| Crystal | Space group | Functional | Remark | Result |
|---|---|---|---|---|
| CoSbO2(PO4) | P21/c | r²SCAN+U+rVV10 | the magnetic order is undecided | largest atomic magnetic moment 2.61 μB; μ_0M_s 0.00 T; energy of the lowest non-ferromagnetic order relative to the ferromagnetic state -1 meV per magnetic atom |
| Ca3Ag4Au3 | P2_1/m, monoclinic | r2SCAN | - | ρ 8.67 g/cm^3; energy relative to competing phases 15 meV/atom; E_coh 3.31 eV atom⁻¹; total DOS at the Fermi energy 0.36 per eV per atom |
| LaInTe2 | I4_1/amd, tetragonal | rev-vdW-DF2 | - | ρ 5.92 g/cm^3; energy relative to competing phases 113 meV/atom |
| Mn2ZnAs2 | Ibam, orthorhombic | r2SCAN | - | enthalpy of formation -0.3 eV atom⁻¹ |